rutile SnO2 by PBE → directionally averaged hole effective mass (harmonic mean) 1.499 m_e